We ran r²SCAN on AlCTa₃ (#63) and found that its net spin moment is 0.0 μB/atom. When BaTe₃ (#113) is calculated with r2SCAN, without spin-orbit coupling, at 300 K, the electron density-of-states effective mass is 0.96 m₀ and the valence-band DOS effective mass is 7.63 m₀. When CaMgSn (#62) is calculated with r²SCAN, the crystallographic density D_x is 3.76 g/cm³, the decomposition energy ΔE_d (compound minus competing phases) is -89 meV per atom, the cohesion energy is 3.00 eV atom⁻¹ and the Fermi-level density of states is 0.04 per eV per atom. We ran HSE06+D3 on Cl₃LiPb (#36) and found that its net spin moment is 0.0 μB/atom. We ran r2SCAN+U on BaTi(PO4)2 (C2/m) and found that its calculated smallest valence-to-conduction band separation at the same k-point is 3.30 eV. We ran r²SCAN on HfPd₆Ta (#123) and found that its crystallographic density D_x is 13.35 g/cm³, its decomposition energy ΔE_d (compound minus competing phases) is 29 meV per atom, its cohesion energy is 5.52 eV atom⁻¹ and its Fermi-level density of states is 0.33 per eV per atom. When AlBiCl₄Te (#82) is calculated with Boltzmann equation in r2SCAN, the mean fractional phonon linewidth at room temperature from r²SCAN Boltzmann transport calculations is 12.32 %. We ran harmonic phonons (r2SCAN+U, with PBEsol+U's Born charges) on BCu₂FeO₅ (#14) and found that its RMS displacement of Cu along one axis at 298 K (r2SCAN+U) is 0.075 angstrom and its r2SCAN+U copper phonon band center is 208 cm^-1. When spinel MgS₄Sc₂ is calculated with r²SCAN, the high-frequency dielectric constant is 5.74, the min. optical phonon freq. (Γ point) is 97 cm^-1, the highest optical phonon frequency for q → 0 including the nonanalytic term is 415 cm^-1 and the average frequency of the IR-active modes is 238 cm^-1. When Ge₃Te₄ (#166) is calculated with r²SCAN, the root-mean-square band velocity at E_F is 5.68 10⁵ m/s and the in-plane ⟨ω_p⟩ (r2SCAN) is 4.45 eV. We ran HSE06, with r2SCAN's spin-orbit correction and a shift set by hand on Mg₂O₈Te₃ (#15) (wavelength: 248, thickness: 2000, diameter: 80, bias: 5, gap: HSE06, bands: semilocal, shift: 0.3) (remark: with an input set by hand) and found that its calculated photodiode band gap is 5.20 eV. When AgLaOSe (#129) is calculated with HSE06, the calculated VBM–CBM gap is 2.2 eV. When AgMn₄Se₈ (#216) is calculated with r²SCAN, the maximum on-site magnetic moment is 3.56 μB, the saturation magnetisation μ_0M_s is 0.52 T, the absolute DOS spin polarization at E_F is 100 % and the energy change from FM to the most stable non-FM ordering is 38 meV per magnetic atom. When Ca₂LaRh (#63) is calculated with r²SCAN, the λ × mean-squared phonon energy is 20.7 meV² and the Allen-Dynes logarithmic average frequency ω_ln (r2SCAN, any SOC correction included) is 9.3 meV. We ran r2SCAN+U on BaCu₂O₁₀PtSr₂Y₂ (#8) and found that its calculated smallest valence-to-conduction band separation at the same k-point is 1.98 eV and its calculated band gap in the presence of spin-orbit coupling is 1.77 eV. We ran r2SCAN+rVV10, with independent particles on Bi₂Cd₂Na (#129) and found that its 193 nm k value of the film is 1.87 and its refractive index n of the film at 193 nm is 0.56. We ran r²SCAN on LaMgO₆SrTa (#7) and found that its BTE-calculated LTC along the a axis at room temperature using r2SCAN is 3.70 W m⁻¹ K⁻¹, its b-axis lattice thermal conductivity at room temperature from the Boltzmann transport equation with r2SCAN is 3.15 W m⁻¹ K⁻¹, its κ_ph ∥ c (300 K, BTE, r2SCAN) is 3.58 W m⁻¹ K⁻¹, its phonon mean-free-path at a normalised accumulated thermal conductivity of 0.5 at room temperature (Peierls–Boltzmann equation, r²SCAN) is 67.2 nm, its average LTC at room temperature excluding isotope scattering, from r2SCAN Boltzmann transport calculations is 3.51 W m⁻¹ K⁻¹ and its four-phonon contribution to the total scattering rate of heat-carrying phonons at room temperature (BTE, r2SCAN) is 5.8 %. When C₂CdK₂O₆ (#166) is calculated with optB86b-vdW, the net spin moment is 0.0 μB/atom. We ran phonons alone in r2SCAN, at 300 K on AsCuLi₂ (#194) and found that its electron λ_mfp (300 K, r2SCAN) is 18.0 nm. We ran r²SCAN on CFPa (#166) and found that its bulk modulus K is 158 GPa. We ran derived from AMSET without the carriers' screening of phonons (r2SCAN's bands fitted to HSE06's, with spin-orbit coupling), and from the phonons' Boltzmann equation (r2SCAN) on AgZn3InS5 (P1) and found that its maximum n-type thermoelectric figure of merit at 600 K (κ_L scaled from 300 K) is 0.119. When the (121) facet of CdMgP₄Sn₂ (#82) is calculated with r2SCAN+rVV10, the surface energy γ is 0.9 J m⁻². When the (10-10) surface of Bi6ZrO12 (R-3) is calculated with r²SCAN, the vacuum work function is 5.1 eV. When NiY₂Zn (#38) is calculated with r²SCAN, the average volume per atom is 22 Å^3/atom.